DFT results

formula & symmetry & case & method & remark & highest zone-center phonon frequency [cm⁻¹] \\
\hline
InBi (indium bismuthide) & P4/nmm, no. 129 & (100) plane strained biaxially by +3% & DFT (PBEsol) & without LO-TO splitting & 119 \\